First-principles data

the near-interfacial C_Si defect with H incorporated in SiO₂-on-Si(001) (3.8 Å into the Si from interface 1) was studied in r2SCAN meta-GGA (remark: one site in one model; not checked against measurements), where its binding energy referenced to interstitial hydrogen 7.1 Å inside the silicon (positive when bound, Fermi level at the silicon valence band edge) equals 0.78 eV, its Eb (relative to H_i at 7.1 Å depth in Si, EF = EV + Eg/2 of Si, positive if bound) equals 1.16 eV and its hydrogen binding energy relative to its interstitial position 7.1 Å into the silicon (Fermi energy at the conduction-band minimum of Si, positive if favourable) equals 1.17 eV.